| compound | case | theory | remark | ε(+1/0) − E_VBM, GaN [eV] |
|---|---|---|---|---|
| H interstitial near where Al2O3 meets the (0001) face of GaN | 2.5 Å into GaN, measured from its Ga-face (0001) junction with Al2O3 (interface 1), N coordination 1 at defect charge +1, Ga coordination 2 at defect charge -1 | TASK | one site in one model; one charge is only metastable; its depth differs with its charge; the same calculation in HSE06 missed its lab check | 3.92 |
| N dangling bond (backed by three Ga) with S in place of the N near the interface of SiO2 on the polar faces of GaN | 1.0 Å inside GaN from interface 2, SiO2/GaN on the (000-1) N face | HSE | one site in one model; one charge is only metastable; this method missed its lab check | -0.07 |